Simulation summary

B1 Cu2 Ga1 Se4 [I-4, No. 82], neutral O interstitial defect (O_i), 32-atom cell, from the pure elements
functional: PBE
remark: doubtful: it includes the strain energy of another functional's geometry
formation energy: -0.81 eV

Cu7Zn [P2/m], neutral Cu vacancy (site 4 of 5), 32-atom cell, Zn-rich
functional: PET-OMAD-S (machine-learned potential)
formation energy: 1.06 eV